{"compound": "LiZnP", "system": "thin film exposing the (110) face, ca. 8 Å thick, outermost lithium exchanged for silver", "method": "PBEsol", "mean distance to the nearest neighbour [Å]": 2.424, "height between the outermost atoms [Å]": 6.414, "distance from a replaced site to the nearest atom of the rest of the film [Å]": 2.533}
{"compound": "Ge4TeSe3", "system": "2D form", "method": "PBE", "mean distance to the nearest neighbour [Å]": 2.576, "height between the outermost atoms [Å]": 3.141, "lattice constant a [Å]": 8.612, "lattice constant b [Å]": 9.154, "mean distance from Te to its 3 nearest neighbours [Å]": 2.823, "mean distance from Se to its 3 nearest neighbours [Å]": 2.623}
{"compound": "Hf3Ge2", "space_group": "No. 127", "system": "(100)-oriented surface, t_film = 7.1 Å", "method": "PBEsol", "mean distance to the nearest neighbour [Å]": 2.688, "distance between the film's outermost nuclei [Å]": 5.660, "shortest distance between two atoms [Å]": 2.611}
{"compound": "MnFe", "space_group": "No. 221", "system": "(110)-oriented surface, t_film = 5.8 Å", "method": "LDA", "remark": "doubtful", "mean distance to the nearest neighbour [Å]": 2.310, "distance between the film's outermost nuclei [Å]": 4.035, "shortest distance between two atoms [Å]": 2.237}
{"compound": "TaW", "space_group": "No. 65", "system": "(100)-oriented surface, t_film = 14.4 Å", "method": "PBEsol", "mean distance to the nearest neighbour [Å]": 2.716, "distance between the film's outermost nuclei [Å]": 12.71, "shortest distance between two atoms [Å]": 2.629}
{"compound": "CoNi2Si6", "space_group": "No. 71", "system": "(100)-oriented surface, t_film = 5.7 Å", "method": "PBEsol", "mean distance to the nearest neighbour [Å]": 2.295, "distance between the film's outermost nuclei [Å]": 3.838, "shortest distance between two atoms [Å]": 2.264}
{"compound": "SnSSe", "space_group": "No. 12", "system": "2D form, 1 ML", "method": "PBE+D3(BJ)", "mean distance to the nearest neighbour [Å]": 2.629, "height between the outermost atoms [Å]": 3.248, "lattice constant a [Å]": 3.748, "lattice constant b [Å]": 6.474}
{"compound": "LaCuGe", "space_group": "No. 194", "system": "(11-20)-oriented surface, t_film = 8.6 Å", "method": "PBEsol", "mean distance to the nearest neighbour [Å]": 2.610, "distance between the film's outermost nuclei [Å]": 6.442, "shortest distance between two atoms [Å]": 2.382}